Cu2InBSe4 (I-4) | r2SCAN meta-GGA | CB to CB+1 separation ΔE at the CBM k-point: 1.23 eV | smallest separation ΔE_min to the next band for near-edge hole states: 0.00 eV | effective hole mass mh* along the direction of smallest mass: 0.93 mₑ | highest hole effective mass in any crystal direction: 1.11 mₑ | depth of the highest opposite-spin valence state below the valence band maximum: 0.00 eV | splitting between the top two valence bands at the VBM: 0.00 eV
chekhovichite (Bi2Te2O5(TeO3)2) | r2SCAN meta-GGA | CB to CB+1 separation ΔE at the CBM k-point: 0.00 eV | smallest separation ΔE_min to the next band for near-edge hole states: 0.00 eV | effective hole mass mh* along the direction of smallest mass: 4.87 mₑ | highest hole effective mass in any crystal direction: 9.26 mₑ | depth of the highest opposite-spin valence state below the valence band maximum: 0.00 eV | splitting between the top two valence bands at the VBM: 0.08 eV
Ca2CeO4 (Pbam) | a calculation of effective masses (r²SCAN on HSE06's structure, without spin-orbit coupling) | CB to CB+1 separation ΔE at the CBM k-point: 0.00 eV | smallest separation ΔE_min to the next band for near-edge hole states: 0.03 eV | effective hole mass mh* along the direction of smallest mass: 3.06 mₑ | highest hole effective mass in any crystal direction: 3.74 mₑ | depth of the highest opposite-spin valence state below the valence band maximum: 0.00 eV | splitting between the top two valence bands at the VBM: 0.21 eV
Al2Si2O7 (C2/c) | r²SCAN+rVV10 | CB to CB+1 separation ΔE at the CBM k-point: 2.60 eV | smallest separation ΔE_min to the next band for near-edge hole states: 0.00 eV | effective hole mass mh* along the direction of smallest mass: 2.64 mₑ | highest hole effective mass in any crystal direction: 7.76 mₑ | depth of the highest opposite-spin valence state below the valence band maximum: 0.00 eV | splitting between the top two valence bands at the VBM: 0.23 eV
RbAlO2 (rubidium aluminate) (Fd-3m) | r²SCAN+rVV10 | CB to CB+1 separation ΔE at the CBM k-point: 2.88 eV | smallest separation ΔE_min to the next band for near-edge hole states: 0.00 eV | effective hole mass mh* along the direction of smallest mass: 2.00 mₑ | highest hole effective mass in any crystal direction: 2.00 mₑ | depth of the highest opposite-spin valence state below the valence band maximum: 0.00 eV | splitting between the top two valence bands at the VBM: 0.79 eV
Sr3Ga2O6 (I4/mmm) | r²SCAN+rVV10 | CB to CB+1 separation ΔE at the CBM k-point: 1.72 eV | smallest separation ΔE_min to the next band for near-edge hole states: 0.08 eV | effective hole mass mh* along the direction of smallest mass: 0.82 mₑ | depth of the highest opposite-spin valence state below the valence band maximum: 0.00 eV | splitting between the top two valence bands at the VBM: 0.12 eV
orthorhombic zinc germanium nitride | r2SCAN meta-GGA | CB to CB+1 separation ΔE at the CBM k-point: 2.53 eV | smallest separation ΔE_min to the next band for near-edge hole states: 0.00 eV | effective hole mass mh* along the direction of smallest mass: 0.77 mₑ | highest hole effective mass in any crystal direction: 2.41 mₑ | depth of the highest opposite-spin valence state below the valence band maximum: 0.00 eV | splitting between the top two valence bands at the VBM: 0.06 eV
Cu3PS4 (copper thiophosphate) (Pmn2_1) | r2SCAN meta-GGA | CB to CB+1 separation ΔE at the CBM k-point: 0.13 eV | smallest separation ΔE_min to the next band for near-edge hole states: 0.00 eV | effective hole mass mh* along the direction of smallest mass: 0.77 mₑ | highest hole effective mass in any crystal direction: 1.39 mₑ | depth of the highest opposite-spin valence state below the valence band maximum: 0.00 eV | splitting between the top two valence bands at the VBM: 0.43 eV
γ-magnesium orthogermanate | r²SCAN+rVV10 | CB to CB+1 separation ΔE at the CBM k-point: 1.50 eV | smallest separation ΔE_min to the next band for near-edge hole states: 0.00 eV | effective hole mass mh* along the direction of smallest mass: 2.50 mₑ | highest hole effective mass in any crystal direction: 2.50 mₑ | depth of the highest opposite-spin valence state below the valence band maximum: 0.00 eV | splitting between the top two valence bands at the VBM: 0.00 eV
zircon-type bismuth vanadate | r²SCAN+rVV10 | CB to CB+1 separation ΔE at the CBM k-point: 0.83 eV | smallest separation ΔE_min to the next band for near-edge hole states: 0.77 eV | effective hole mass mh* along the direction of smallest mass: 0.41 mₑ | highest hole effective mass in any crystal direction: 1.75 mₑ | depth of the highest opposite-spin valence state below the valence band maximum: 0.00 eV | splitting between the top two valence bands at the VBM: 0.97 eV
gamma-lithium beryllium silicate | r²SCAN+rVV10 | CB to CB+1 separation ΔE at the CBM k-point: 2.88 eV | smallest separation ΔE_min to the next band for near-edge hole states: 0.54 eV | effective hole mass mh* along the direction of smallest mass: 1.85 mₑ | highest hole effective mass in any crystal direction: 4.30 mₑ | depth of the highest opposite-spin valence state below the valence band maximum: 0.00 eV | splitting between the top two valence bands at the VBM: 0.71 eV
Ba2S3 (I4_1md) | r²SCAN+rVV10 | CB to CB+1 separation ΔE at the CBM k-point: 2.02 eV | smallest separation ΔE_min to the next band for near-edge hole states: 0.29 eV | effective hole mass mh* along the direction of smallest mass: 0.92 mₑ | highest hole effective mass in any crystal direction: 39.28 mₑ | depth of the highest opposite-spin valence state below the valence band maximum: 0.00 eV | splitting between the top two valence bands at the VBM: 0.41 eV
Ba2Bi2O5 (P2_1/c) | r2SCAN meta-GGA | CB to CB+1 separation ΔE at the CBM k-point: 1.11 eV | smallest separation ΔE_min to the next band for near-edge hole states: 0.03 eV | effective hole mass mh* along the direction of smallest mass: 1.45 mₑ | highest hole effective mass in any crystal direction: 2.18 mₑ | depth of the highest opposite-spin valence state below the valence band maximum: 0.00 eV | splitting between the top two valence bands at the VBM: 0.15 eV
TlIn3Se4 (I422) | r2SCAN meta-GGA | CB to CB+1 separation ΔE at the CBM k-point: 1.88 eV | smallest separation ΔE_min to the next band for near-edge hole states: 1.16 eV | effective hole mass mh* along the direction of smallest mass: 0.36 mₑ | highest hole effective mass in any crystal direction: 1.87 mₑ | depth of the highest opposite-spin valence state below the valence band maximum: 0.00 eV | splitting between the top two valence bands at the VBM: 1.21 eV
Rb2PtC2 (P-3m1) | r2SCAN meta-GGA | CB to CB+1 separation ΔE at the CBM k-point: 1.12 eV | smallest separation ΔE_min to the next band for near-edge hole states: 0.00 eV | effective hole mass mh* along the direction of smallest mass: 0.16 mₑ | depth of the highest opposite-spin valence state below the valence band maximum: 0.00 eV | splitting between the top two valence bands at the VBM: 0.02 eV
CaY2O4 (Fd-3m) | r²SCAN+rVV10 | CB to CB+1 separation ΔE at the CBM k-point: 0.00 eV | smallest separation ΔE_min to the next band for near-edge hole states: 0.00 eV | effective hole mass mh* along the direction of smallest mass: 1.98 mₑ | highest hole effective mass in any crystal direction: 1.98 mₑ | depth of the highest opposite-spin valence state below the valence band maximum: 0.00 eV | splitting between the top two valence bands at the VBM: 0.00 eV